Q: What does r2SCAN give for ScAg3Sb3Se8 in R-3m?
A: The field gradient Vzz (Sc) is 0.22 ×10²¹ V/m², the field gradient's asymmetry (Sc) is 0.00, the quadrupole coupling size (Sc) is 1.19 MHz, the highest NQR line (Sc) is 0.255 MHz, the field gradient Vzz (Sb) is 2.79 ×10²¹ V/m² and the field gradient's asymmetry (Sb) is 0.24.

Q: What does r2SCAN+rVV10 give for C10H5BrO3 in P-1?
A: The field gradient Vzz (Br) is 76.7 ×10²¹ V/m², the field gradient's asymmetry (Br) is 0.11, the quadrupole coupling size (Br) is 573 MHz and the highest NQR line (Br) is 287 MHz.

Q: What does r2SCAN give for BaSbO2F in Cmcm?
A: The field gradient Vzz (Ba) is -7.47 ×10²¹ V/m², the field gradient's asymmetry (Ba) is 0.48, the quadrupole coupling size (Ba) is 42.7 MHz, the highest NQR line (Ba) is 22.1 MHz, the field gradient Vzz (Sb) is -34.6 ×10²¹ V/m² and the field gradient's asymmetry (Sb) is 0.22.

Q: What does r2SCAN give for the cerium hafnium oxide CeHf7O16 in P-1?
A: The field gradient Vzz (Ce) is 11.6 ×10²¹ V/m² and the field gradient's asymmetry (Ce) is 0.52.

Q: What does r2SCAN give for intermetallic ZrNi in Pmma?
A: The field gradient Vzz (Zr) is 1.03 ×10²¹ V/m², the field gradient's asymmetry (Zr) is 0.35, the quadrupole coupling size (Zr) is 4.37 MHz, the highest NQR line (Zr) is 1.28 MHz, the field gradient Vzz (Ni) is 3.52 ×10²¹ V/m² and the field gradient's asymmetry (Ni) is 0.56.

Task: estimate the r2SCAN result for intermetallic RhPtZn4 in C2/m.
Answer: field gradient Vzz (Rh) -5.93 ×10²¹ V/m² and field gradient's asymmetry (Rh) 0.65

Q: What does r2SCAN+rVV10 give for Fr3Ag3As2 in R-3m?
A: The field gradient Vzz (Ag) is -20.9 ×10²¹ V/m², the field gradient's asymmetry (Ag) is 0.13, the field gradient Vzz (As) is 2.86 ×10²¹ V/m², the field gradient's asymmetry (As) is 0.00, the quadrupole coupling size (As) is 21.5 MHz and the highest NQR line (As) is 10.8 MHz.

Task: estimate the r2SCAN+rVV10 result for the cesium silver copper bromide CsAgCu2Br4 in I222.
Answer: field gradient Vzz (Cu) -7.15 ×10²¹ V/m², field gradient's asymmetry (Cu) 0.09, quadrupole coupling size (Cu) 38.0 MHz, highest NQR line (Cu) 19.0 MHz, field gradient Vzz (Br) -16.6 ×10²¹ V/m² and field gradient's asymmetry (Br) 0.95

Task: estimate the r2SCAN result for intermetallic AgGa2Al3 in C2/m.
Answer: field gradient Vzz (Ag) -3.39 ×10²¹ V/m² and field gradient's asymmetry (Ag) 0.14

Task: estimate the r2SCAN result for the barium uranium oxide Ba2UO5 in C2/c.
Answer: field gradient Vzz (Ba) 12.0 ×10²¹ V/m², field gradient's asymmetry (Ba) 0.19, quadrupole coupling size (Ba) 68.6 MHz, highest NQR line (Ba) 34.5 MHz, field gradient Vzz (U) 39.9 ×10²¹ V/m² and field gradient's asymmetry (U) 0.41

Q: What does r2SCAN give for the vanadium carbide V2C in P-3m1?
A: The field gradient Vzz (V) is -1.46 ×10²¹ V/m², the field gradient's asymmetry (V) is 0.00, the quadrupole coupling size (V) is 1.84 MHz, the highest NQR line (V) is 0.395 MHz and the field gradient Vzz (C) is 0.02 ×10²¹ V/m².

Q: What does r2SCAN give for the potassium thallium rhenium fluoride KTl2ReF8 in P2/m?
A: The field gradient Vzz (K) is -3.30 ×10²¹ V/m², the field gradient's asymmetry (K) is 0.49, the quadrupole coupling size (K) is 4.81 MHz, the highest NQR line (K) is 2.50 MHz, the field gradient Vzz (Tl) is 26.7 ×10²¹ V/m² and the field gradient's asymmetry (Tl) is 0.88.

Task: estimate the r2SCAN+rVV10 result for CaPO3F·2H2O in P-1.
Answer: field gradient Vzz (F) 16.2 ×10²¹ V/m² and field gradient's asymmetry (F) 0.04

Q: What does r2SCAN give for intermetallic NiPdPtZn in I-4m2?
A: The field gradient Vzz (Ni) is 7.32 ×10²¹ V/m², the field gradient's asymmetry (Ni) is 0.00, the quadrupole coupling size (Ni) is 28.7 MHz, the highest NQR line (Ni) is 14.3 MHz, the field gradient Vzz (Pd) is 4.44 ×10²¹ V/m² and the field gradient's asymmetry (Pd) is 0.00.

Q: What does r2SCAN give for the silver niobium oxide AgNb3O8 in Cm?
A: The field gradient Vzz (Ag) is -12.0 ×10²¹ V/m² and the field gradient's asymmetry (Ag) is 0.39.

Q: What does r2SCAN give for ordered Mg0.75Zn0.25O in Cmmm?
A: The field gradient Vzz (Zn) is 0.24 ×10²¹ V/m², the field gradient's asymmetry (Zn) is 0.76, the quadrupole coupling size (Zn) is 0.722 MHz and the highest NQR line (Zn) is 0.199 MHz.

Q: What does r2SCAN give for ZnBaSbF in P4/nmm?
A: The field gradient Vzz (F) is 0.05 ×10²¹ V/m² and the field gradient's asymmetry (F) is 0.00.

Task: estimate the r2SCAN result for Ba2Rh2Ga3 in C2/m.
Answer: field gradient Vzz (Ba) -17.4 ×10²¹ V/m², field gradient's asymmetry (Ba) 0.36, quadrupole coupling size (Ba) 99.4 MHz, highest NQR line (Ba) 50.8 MHz, field gradient Vzz (Rh) -9.94 ×10²¹ V/m² and field gradient's asymmetry (Rh) 0.91

Q: What does r2SCAN+rVV10 give for CsRb2YI6 in R3?
A: The field gradient Vzz (Cs) is 3.73 ×10²¹ V/m², the field gradient's asymmetry (Cs) is 0.00, the quadrupole coupling size (Cs) is 0.309 MHz, the highest NQR line (Cs) is 0.066 MHz, the field gradient Vzz (Y) is -0.21 ×10²¹ V/m² and the field gradient's asymmetry (Y) is 0.00.

Q: What does r2SCAN give for Zr3GeO in Cmcm?
A: The field gradient Vzz (Ge) is 2.65 ×10²¹ V/m², the field gradient's asymmetry (Ge) is 0.22, the quadrupole coupling size (Ge) is 12.6 MHz, the highest NQR line (Ge) is 2.09 MHz, the field gradient Vzz (O) is 2.63 ×10²¹ V/m² and the field gradient's asymmetry (O) is 0.15.

Task: estimate the r2SCAN result for intermetallic Mg2Zn16Ga in R3m.
Answer: field gradient Vzz (Ga) -3.62 ×10²¹ V/m², field gradient's asymmetry (Ga) 0.00, quadrupole coupling size (Ga) 15.0 MHz and highest NQR line (Ga) 7.49 MHz

Q: What does r2SCAN give for Pd8BAs2 in C2/m?
A: The field gradient Vzz (B) is 0.96 ×10²¹ V/m², the field gradient's asymmetry (B) is 0.71, the quadrupole coupling size (B) is 0.942 MHz, the highest NQR line (B) is 0.509 MHz, the field gradient Vzz (As) is -5.23 ×10²¹ V/m² and the field gradient's asymmetry (As) is 0.37.

Q: What does r2SCAN+rVV10 give for the potassium thallium indium iodide KTlIn2I8 in I-4m2?
A: The field gradient Vzz (K) is -0.41 ×10²¹ V/m², the field gradient's asymmetry (K) is 0.00, the quadrupole coupling size (K) is 0.591 MHz, the highest NQR line (K) is 0.296 MHz, the field gradient Vzz (Tl) is -2.42 ×10²¹ V/m² and the field gradient's asymmetry (Tl) is 0.00.

Task: estimate the r2SCAN+U+rVV10 result for the cesium manganese chloride Cs3MnCl5 in I4/mcm.
Answer: field gradient Vzz (Mn) -0.73 ×10²¹ V/m², field gradient's asymmetry (Mn) 0.00, quadrupole coupling size (Mn) 5.82 MHz and highest NQR line (Mn) 1.75 MHz